Computed values

1. NdCrOSe2 [C2/m]: DFT (r2SCAN) shear modulus 55.2 GPa, Young's modulus 140 GPa, Poisson ratio 0.27, density 6.62 g/cm³, hydrostatic bulk modulus 100 GPa, universal anisotropy index 0.14
2. Ti5MnS10 [P-3m1, #164]: r2SCAN+rVV10 shear modulus 31.7 GPa, Young's modulus 76.7 GPa, Poisson ratio 0.21, density 3.45 g/cm³, hydrostatic bulk modulus 38.7 GPa, universal anisotropy index 2.5